Computed values

formula; symmetry; system; method; theoretical occupied-unoccupied gap [eV]
SiGe; Cm, No. 8; V_Si⁰ (site 6 of 6), 36-atom host supercell; LDA; 0.000
In6PAs3Sb2; P3m1, No. 156; Sn_In (site 1 of 6), 1 out of 18; PBE; 0.000
Y6AlGaC2 (yttrium aluminum gallium carbide); Fm-3m, No. 225; Ga_Y⁰, 30-atom host supercell; r2SCAN; 0.000
Ta2Se8I; I422; Te substituting for I, 1 in 4; LDA; 0.000